DFT results

Ga5Al3N7Sb in P3m1
functional: LAK
density of states within about 0.4 eV of the Fermi level: 0.067 states/eV per atom